First-principles data

Ru(tmm)(CO)3 adsorbed on Ru(10-15) precovered with 11.8 H per nm², 1.69 nm² cell, tmm: trimethylenemethane by rev-vdW-DF2 (remark: a ligand is bound by another atom than usual) → ruthenium–oxygen bond length in the adsorbate 2.35 Å